Simulation summary

With HSE06, we obtain for the Pt interstitial in beta-Si3N4 (charge -1, spin 1/2, about C3h symmetry, nucleus: N with 3 Si at 1.74 to 1.77 Å, 2.55 Å from the atom with the most spin, mean of 3 alike) (remark: this charge is never the stable one) a ¹⁴N isotropic hyperfine coupling constant of 13.4 MHz, a ¹⁴N dipolar HFCC A_dip (A∥ = A_iso + 2A_dip) of 4.28 MHz, a ¹⁴N nuclear quadrupole coupling constant of -1.62 MHz, a quadrupole asymmetry parameter of 0.12, a Voronoi spin population of the atom of 0.081 electrons and a Ns↑ − Ns↓ in the atom's PAW sphere of 0.005 electrons.
Calculations on a complex of the F interstitial and the F interstitial in hexagonal GaN (charge -1, spin 1/2, about Cs symmetry, nucleus: N with 4 Ga at 1.92 to 1.97 Å, 2.76 Å from the atom with the most spin) with HSE06 yield a ¹⁴N isotropic hyperfine coupling constant of 2.07 MHz, a ¹⁴N dipolar HFCC A_dip (A∥ = A_iso + 2A_dip) of 1.19 MHz, a ¹⁴N nuclear quadrupole coupling constant of -0.63 MHz, a quadrupole asymmetry parameter of 0.21, a Voronoi spin population of the atom of 0.016 electrons and a Ns↑ − Ns↓ in the atom's PAW sphere of 0.001 electrons.